{"formula": "gaseous TiF3Cl", "case": "name: chlorotrifluorotitanium", "xc": "ωB97M-V//ωB97X-D3(BJ)", "cation relaxation energy (E_relaxed − E_neutral geometry) [eV]": -0.64, "energy of the optimised anion relative to the vertically formed anion [eV]": -0.83}
{"formula": "gaseous SnMeEt", "case": "name: ethyl(methyl)tin", "xc": "ωB97M-V//ωB97X-D3(BJ)", "cation relaxation energy (E_relaxed − E_neutral geometry) [eV]": -0.35, "energy of the optimised anion relative to the vertically formed anion [eV]": -0.06}